Computed values

Task: estimate the r2SCAN+rVV10 result for a single Ti adatom at a close-packed step of Nb(110) (remark: functionals disagree on its spin; the slab's magnetism may be an artefact).
Answer: E(step foot) − E(terrace) -0.902 eV

Task: estimate the r2SCAN+rVV10 result for the isolated Pd adatom on Os(0001) at an A step (square microfacet).
Answer: E(step foot) − E(terrace) -1.150 eV

Q: What does RPBE give for Cu/Re(0001) (single adatom, B step, triangular microfacet)?
A: The E(step foot) − E(terrace) is -0.310 eV.

Q: What does RPBE give for Nb/Rh(111) (single adatom, B step, triangular microfacet) (remark: the adatom is metastable, as it's lower once it enters or rearranges the surface)?
A: The E(step foot) − E(terrace) is -0.707 eV.

Q: What does r2SCAN+rVV10 give for a single In adatom at an A step (with a square microfacet) of Co(0001)?
A: The E(step foot) − E(terrace) is -0.498 eV.

Task: estimate the r2SCAN+rVV10 result for the isolated Ni adatom on Pd(111) at an A step (square microfacet) (remark: the slab's magnetism may be an artefact).
Answer: E(step foot) − E(terrace) -0.855 eV

Q: What does r2SCAN+rVV10 give for a lone aluminum adatom at an A step on Al(111) whose edge has titanium in every second site (remark: probably depends on the cell's size; the slab's magnetism may be an artefact; the added element's arrangement is assumed)?
A: The E(step foot) − E(terrace) is -1.042 eV.

Q: What does RPBE give for Cu/Zr(0001) (single adatom, B step, triangular microfacet) (remark: the program warned about an electronic state; the slab's magnetism may be an artefact)?
A: The E(step foot) − E(terrace) is -0.348 eV.

Q: What does RPBE give for the isolated Bi adatom on Ni(111) at an A step (square microfacet)?
A: The E(step foot) − E(terrace) is -0.690 eV.

Task: estimate the GGA-PBEsol result for the isolated Cr adatom on Ir(111) at an A step (square microfacet).
Answer: E(step foot) − E(terrace) -1.276 eV

Q: What does r2SCAN+rVV10 give for the isolated Mn adatom on Ru(0001) at an A step (square microfacet) (remark: the slab's magnetism may be an artefact)?
A: The E(step foot) − E(terrace) is -0.926 eV.